First-principles data

OC(O)CFO* → CFO* + CO$_{2}$* on Ir(100) was studied in r2SCAN+rVV10//rev-vdW-DF2 (remark: the same calculation in rev-vdW-DF2 missed its lab check), where its forward activation barrier from the adsorbed reactant equals 0.58 eV.
the reaction MoO2(acac)2* → MoO2(CH3C(O)CHC(CH2)O)(acac)* + H* on Mo(321) precovered with 5.4 CH3 per nm² (1.67 nm² cell, acac: acetylacetonate) was studied in rev-vdW-DF2 (remark: this method missed its lab check on clean surfaces' barriers; the layer rearranges into a higher form than its reference, and a lower one may exist; a stray imaginary mode, so a lower structure may lie near; the search may have missed a lower arrangement of the layer), where its forward activation barrier from the adsorbed reactant equals 0.62 eV.
Within RPBE//rev-vdW-DF2, the reaction RhCl(PF3)2* → Rh(PF3)2* + Cl* on Rh(211) precovered with 5.6 Cl per nm² (1.78 nm² cell) (remark: a bond is so stretched that an adsorbate may be little more than its pieces; an adsorbed state may be short-lived; it may split as it lands; the saddle has no imaginary mode on a rigid slab) is found to have a forward activation barrier from the adsorbed reactant of 0.14 eV.
the reaction Ru(tmm)(CO)3* → Ru(CO)3* + tmm* on Ru(10-15) precovered with 8.9 CO per nm² (1.69 nm² cell, tmm: trimethylenemethane) was studied in rev-vdW-DF2 (remark: this method missed its lab check on clean surfaces' barriers; an adsorbed state may be short-lived; the saddle has no imaginary mode on a rigid slab), where its forward activation barrier from the adsorbed reactant equals 0.76 eV.
the reaction Al(dmap)I2* → AlI2* + dmap* on Al/Cu-terminated θ-CuAl2(101) (dmap: 1-dimethylamino-2-propoxide) was studied in rev-vdW-DF2 (remark: this method missed its lab check; an earlier saddle may be higher), where its forward activation barrier from the adsorbed reactant equals 0.98 eV and its E$_{TS}$ relative to the gas-phase reactant equals -0.51 eV.
the reaction Ni(dmap)2* → Ni(dmap)* + dmap* on Al/Ni-terminated NiAl(110) precovered with 1.2 dmap per nm² (1.64 nm² cell, dmap: 1-dimethylamino-2-propoxide) was studied in rev-vdW-DF2 (remark: this method missed its lab check on clean surfaces' barriers; the layer has a lower arrangement that the search missed; the search may have missed a lower arrangement of the layer; DFT didn't follow the whole path), where its forward activation barrier from the adsorbed reactant equals 0.16 eV.